First-principles data

half-Heusler LuPtSb (F-43m); r2SCAN; magnetic moment per atom 0.00 μ_B/atom